Computed values

LDA predicts that F1 Li1 has a bulk modulus B of 87 GPa. Measurements on it find a bulk modulus of 70 GPa (isothermal, extrapolated to 0 K).

MACE-MPA-0 (machine-learned potential) predicts that sillimanite (Al2SiO5) (+1.6% biaxial strain parallel to (100)) has a strain energy Es of 5.062 meV/atom and an average in-plane normal stress (+ tensile, − compressive) of 4.658 GPa.

LDA gives tetragonal O6 Sn1 Sr2 Zr1 (I4/m) an atomic volume of 13.2 Å^3/atom.

r2SCAN predicts that rhombohedral As2 In4 P1 Sb1 (R3m) (remark: doubtful: it includes the strain energy of another functional's geometry) has a heat of formation of -0.32 eV atom⁻¹.

PBEsol predicts that orthorhombic Al1 As1 Ga1 Sb1 (Pmm2) has a bulk modulus B of 59 GPa.

PBEsol predicts that ZrTiN2 (P-6m2) (+0.75% biaxial strain in the (0001) plane) has an electronic density of states near the Fermi level (within about 0.2 eV) of 0.265 states/eV per atom, a strain energy Es of 2.018 meV/atom and an average in-plane normal stress (+ tensile, − compressive) of 4.535 GPa.

GFN1-xTB (tight binding) gives Pd (Fm-3m) (-3% biaxial strain in the (001) plane, other dimensions held) a strain energy Es of 27.04 meV/atom and an average in-plane normal stress (+ tensile, − compressive) of -10.59 GPa.

SevenNet-0 (machine-learned potential) gives Hf3V2N5 (R-3m) (+1% biaxial strain in the (0001) plane) a strain energy Es of 1.748 meV/atom and an average in-plane normal stress (+ tensile, − compressive) of 2.762 GPa.